Zn3WN4 (space group I-42m) was studied in DFT (LDA), where its volume equals 11.8 Å³/atom.
Y2PdAg (space group Fm-3m) was studied in DFT-HSE06, where its volume equals 22.8 Å³/atom.
Within DFT-r2SCAN, BaIn2SnO6 (space group R3) is found to have a volume of 14.1 Å³/atom.
LaLuO8V2 (space group I-4m2) (biaxial ε_∥ = -0.5%, (001) plane) was studied in DFT-PBEsol, where its volume equals 13.7 Å³/atom.